Simulation summary

Calculations on a Zn atom (bonded to 5 O; to 4 O without the defect; 2.48 Å from the defect) at interstitial H (charge +1; as a hydroxyl; nearest metals Zn at 2.5 Å, Zn at 2.6 Å, Zn at 2.6 Å, Zn at 2.7 Å and Zn at 2.7 Å) in amorphous gallium-zinc oxide (1:5 Ga:Zn) with DFT-r2SCAN (remark: not checked against measurements; a learned potential made the glass; includes a lasting rearrangement of the glass; without the cell's charged background, about 0.2 eV higher per unit of positive charge; with the core hole its sign may differ) yield an initial-state chemical shift of the Zn 1s binding energy from its mean in the defect-free film of 0.11 eV and a ΔEB(Zn 1s, initial state) with respect to the same site in the defect-free cell of 0.19 eV.
With DFT-r2SCAN, we obtain for a Zn atom (bonded to 4 O; to 5 O without the defect; 2.34 Å from the defect) at an O vacancy (charge 0; the missing O was bonded to 3 In and 1 Zn; nearest metals In at 1.7 Å, In at 2.2 Å, Zn at 2.3 Å, In at 2.7 Å and Zn at 3.4 Å) in amorphous indium-zinc oxide (2:1 In:Zn) (remark: not checked against measurements; a learned potential made the glass; it may ionize in a larger cell; with the core hole its sign may differ) an initial-state chemical shift of the Zn 1s binding energy from its mean in the defect-free film of 0.14 eV and a ΔEB(Zn 1s, initial state) with respect to the same site in the defect-free cell of 0.50 eV.